According to r2SCAN+rVV10, the ligand transfer F* + TiCl4 → Cl* + TiFCl3, which hands Cl to a top Y atom (originally bonded to 3 O and 3 F) on Y₂O₃(111) (bixbyite, Ia-3, fluorinated surface, 3.1 F/nm²) (1.94 nm² cell) (remark: the saddle covers only part of the step) has an interatomic Cl-Y distance in the activated complex (bond made by the reaction) of 3.40 angstrom, an interatomic Ti-F distance in the activated complex (bond made by the reaction) of 2.45 angstrom, a r(Ti-Cl) at the TS, bond broken of 2.38 angstrom, a F-Y distance at the transition state, a bond that the reaction breaks, shorter of two of 2.19 angstrom, a F-Y distance at the transition state, a bond that the reaction breaks, longer of two of 3.03 angstrom and a minimum possible magnitude of the TS imaginary frequency of 108 cm⁻¹.